Computed values

## InGaZnO4 with an amorphous structure, In atom (bonded to 5 O; to 6 O without the defect; 2.58 Å from the defect) at an O vacancy (charge +2; the missing O was bonded to 3 In and 1 Zn; nearest metals In at 2.2 Å, Zn at 2.3 Å, In at 2.4 Å, In at 2.6 Å and Ga at 3.1 Å)
LAK on r2SCAN geometries results
remark: such values missed their lab check, which had only other elements; a learned potential made the glass
¹¹⁵In NMR quadrupolar coupling parameter C_Q: 164 MHz